DFT results

D019 trititanium aluminide, Au substituting for Ti, 1 in 18
functional: vdW-DF3-opt1
energy of substitution: -0.17 eV

Al7Ta6, (10-11)-oriented film, about 13 Å thick, with Si for the outermost Al
functional: GGA-PBEsol
electron work function: 4.01 eV

Al2N8Zn3Zr3 (#8), P substituting for N (site 5 of 6), 1 in 16
functional: GGA-PBEsol
theoretical width of the largest electronic gap close to E_F: 1.077 eV
theoretical E_LUMO − E_HOMO: 1.077 eV

O12PbSnSr8 (#148)
functional: MN15
median optical transition energy E_med: 11.79 eV

Ge3Y5 (#193), La substituting for Y (8-fold site), 1 in 20
functional: optB88-vdW
DOS within ~0.4 eV of E_F: 0.633 states/eV per atom

CaMnRuSi2 (#119)
functional: r²SCAN+rVV10
DOS within ~0.4 eV of E_F: 0.452 states/eV per atom
DOS spin polarization near E_F: -13.19 %
max. atomic spin moment m_s: 3.153 μ_B

chalcopyrite cadmium tin arsenide (#122), Mo substituting for Cd, 1 in 8
functional: LDA
theoretical E_LUMO − E_HOMO: 0.000 eV

AgFe5NiPt3 (#25)
functional: EAM (force field)
compression modulus: 169 GPa

CsH3Na2(100) surface (#71), 8.2 Å film
functional: mBEEF
theoretical smallest direct gap: 3.528 eV

CS5Y5 (#12)
functional: r²SCAN-L
remark: doubtful: it includes the strain energy of another functional's geometry
formation enthalpy: -2.04 eV per atom

GaOSc3(110) surface (#63), 9.5 Å film
functional: SevenNet-l3i5 (machine-learned potential)
surface energy σ: 0.84 J/m^2

Ti2Mn3PdCd2 (Fmmm)
functional: GGA-PBEsol
remark: doubtful
total magnetic moment per atom: 0.61 μ_B/atom